{"compound": "Li₂UN₂ (112̄0) surface", "space_group": "#164", "system": "6.9 Å slab", "method": "SevenNet-l3i5 (machine-learned potential)", "surface energy per unit area [J/m²]": 0.8}
{"compound": "ScHfN", "space_group": "P3m1", "system": "(11-20) surface, 8.0 Å film", "method": "GGA-PBEsol", "surface energy per unit area [J/m²]": 2.0}
{"compound": "Ti₄NbCN₄ (001) surface", "space_group": "#139", "system": "10.6 Å slab", "method": "HSE06 hybrid DFT", "remark": "doubtful: it includes the strain energy of another functional's geometry", "surface energy per unit area [J/m²]": 1.6}
{"compound": "Rh3Ni", "space_group": "Pmmm", "system": "(110) surface, 8.6 Å film", "method": "DFT-LDA", "remark": "doubtful: it includes the strain energy of another functional's geometry", "surface energy per unit area [J/m²]": 2.7}
{"compound": "PtPdSi₄ (112̄0) surface", "space_group": "#166", "system": "8.2 Å slab", "method": "SevenNet-0 (machine-learned potential)", "surface energy per unit area [J/m²]": 0.6}
{"compound": "Fr₂NiCl₆ (110) surface", "space_group": "#225", "system": "10.9 Å slab", "method": "HISS+SOC", "remark": "doubtful: it includes the strain energy of another functional's geometry", "surface energy per unit area [J/m²]": 0.1}
{"compound": "FrRb₂TaTe₄ (100) surface", "space_group": "#121", "system": "8.7 Å slab", "method": "r2SCAN+SOC", "remark": "doubtful: it includes the strain energy of another functional's geometry", "surface energy per unit area [J/m²]": 0.2}
{"compound": "W₄Mo₃ (001) surface", "space_group": "#12", "system": "10.4 Å slab", "method": "HSE06 hybrid DFT", "remark": "doubtful: it includes the strain energy of another functional's geometry", "surface energy per unit area [J/m²]": 4.2}
{"compound": "Au₃Ag (0001) surface", "space_group": "#194", "system": "4.8 Å slab", "method": "SevenNet-l3i5 (machine-learned potential)", "surface energy per unit area [J/m²]": 0.7}
{"compound": "HfIrGe (100) surface", "space_group": "#62", "system": "12.9 Å slab", "method": "BEEF-vdW", "remark": "doubtful: it includes the strain energy of another functional's geometry", "surface energy per unit area [J/m²]": 2.0}
{"compound": "Nb₃Ru (100) surface", "space_group": "#71", "system": "9.6 Å slab", "method": "HSE06 hybrid DFT", "remark": "doubtful: it includes the strain energy of another functional's geometry", "surface energy per unit area [J/m²]": 3.0}
{"compound": "CaLaNi₄Ge₂ (112̄0) surface", "space_group": "#187", "system": "4.1 Å slab", "method": "r2SCAN+rVV10", "remark": "doubtful: it includes the strain energy of another functional's geometry", "surface energy per unit area [J/m²]": 1.5}